Simulation summary

Calculations on BaCa$_2$Ag$_3$O$_6$ (No. 12) with DFT (LDA) (remark: doubtful: it includes the strain energy of another functional's geometry) yield a ΔE$_f$ of -1.78 eV atom⁻¹.